{"compound": "N adsorbed on the Al/Co-terminated (110) surface of CoAl with 14.3 preadsorbed O atoms per nm²", "system": "0.91 nm² cell", "method": "rev-vdW-DF2", "remark": "the surface itself rearranges; the layer rearranges into a lower form than its reference; an adsorbed state may be short-lived; may include a further rebuilding of the surface; the layer is metastable", "q_ads (Bader) [e]": -1.51, "adsorption-induced work function change [eV]": -0.01, "top harmonic vibrational frequency of the adsorbed species [cm-1]": 674}
{"compound": "additional He atom in a-TaN", "system": "mean over cells, no tunneling", "method": "r2SCAN + harmonic transition-state theory", "remark": "not checked against measurements; one hop may have a higher saddle; an unconverged hop may be higher; the chain of hops may not join up in DFT; mostly host atoms move at a saddle, so the prefactor is poor; for H in metallic glasses such barriers are mostly above the measured ones; a learned potential made the glass; may be off by several orders of magnitude", "log10 diffusivity (m²/s, 25 °C)": -60.7, "log10 diffusivity (m²/s, 100 °C)": -49.8, "log10 diffusivity (m²/s, 400 °C)": -30.6}
{"compound": "dissociation of adsorbed NH3 into adsorbed NH2 and H on Cl-precovered Ru(0001) (6.9 Cl atoms per nm²)", "system": "1.02 nm² cell", "method": "rev-vdW-DF2", "remark": "this method missed its lab check on clean surfaces' barriers", "ETS − EIS, with the adsorbed reactant as initial state [eV]": 1.73, "Ea of the reverse step, with the products adsorbed apart as the reference [eV]": 1.02, "TS energy vs. gas-phase reactant [eV]": 0.58, "transition-state energy relative to that on the clean surface, both referenced to the gas phase [eV]": 0.56}
{"compound": "amorphous In-Ga mixed oxide with a molar In-to-Ga ratio of 1:5", "system": "O atom (bonded to 1 In and 2 Ga; 3.59 Å from the defect) at interstitial H (charge -1; as a hydroxyl; nearest metals Ga at 2.2 Å, Ga at 2.3 Å, In at 2.7 Å, Ga at 3.3 Å and Ga at 3.6 Å)", "method": "r2SCAN meta-GGA", "remark": "not checked against measurements; a learned potential made the glass; the structure isn't a minimum in HSE06; it may ionize in a larger cell; metals trap two of the electrons, and in HSE06 such forms are almost never as stable as charge +1; without the cell's charged background, about 0.2 eV higher per unit of positive charge; with the core hole its sign may differ", "O 1s BE shift (initial state only) vs. mean O BE of the defect-free film [eV]": 0.00, "O 1s BE shift (initial state only, same atom, defective minus pristine) [eV]": -0.16}
{"compound": "Mo/o-Hf0.5Zr0.5O2/Mo stack in short circuit ((001)-oriented Pca2_1 film, (110)-oriented metal)", "system": "8 cation planes thick, ordered alloy, bcc Mo strained to fit the film, abrupt single-domain model, polarization counted from cubic fluorite, with Mg in place of all the outermost cations and 1 O removed for each outermost cation at its top interface, polarized toward the top interface, at the interface that the polarization points away from", "method": "r2SCAN+rVV10", "remark": "not checked against measurements; the film became distorted at an interface", "Zr(film)–Mo(electrode) contacts per unit interface area [per nm²]": 13.9, "shortest contact distance between film Zr and electrode Mo atoms [Å]": 2.95, "average Zr(film)–Mo(electrode) contact distance [Å]": 3.43}
{"compound": "reaction Rh(MeCp)(chd)* + O* → Rh(cyclo[C(CH2)CHCHCHCH])(chd)* + OH* on Rh(111) precovered with 7.6 O per nm²", "system": "1.57 nm² cell, chd: 1,3-cyclohexadiene", "method": "optB88-vdW//rev-vdW-DF2", "remark": "the same calculation in rev-vdW-DF2 missed its lab check on clean surfaces' barriers; the layer has a lower arrangement that the search missed; the layer rearranges into a higher form than its reference, and a lower one may exist; the search may have missed a lower arrangement of the layer; it binds differently on the clean surface; the clean surface's cell may differ in width", "transition-state energy relative to that on the clean surface, both referenced to the gas phase [eV]": 0.80}
{"compound": "diamond (C)", "system": "nitrogen-vacancy (NV) center, charge 0, spin 1/2, about Cs symmetry, nucleus: C with 4 C at 1.54 to 1.57 Å, 4.4 Å from the atom with the most spin, mean of 2 alike", "method": "DD-PBE0 on HSE06 geometries", "remark": "may be spin-contaminated", "isotropic ¹³C hyperfine coupling constant [MHz]": -23.2, "anisotropic ¹³C HFC A_aniso (A∥ = A_iso + 2A_aniso) [MHz]": -3.65, "net unpaired spin inside the atomic Voronoi polyhedron [electrons]": -0.029}
{"compound": "bare rutile SnO2(110)", "system": "ligand transfer O* + COF2 → O-COF* + F*, which hands F to a top Sn atom (originally bonded to 5 O), 1.29 nm² cell", "method": "r2SCAN+rVV10", "remark": "sensitive to the slab's thickness; the saddle covers only a later part of the step", "QTAIM charge of the reacting Sn atom in the transition state [e]": 2.56, "QTAIM charge of the reacting O atom in the transition state [e]": -1.24, "QTAIM charge of the reacting C atom in the transition state [e]": 2.35, "QTAIM charge of the reacting F atom in the transition state [e]": -0.65}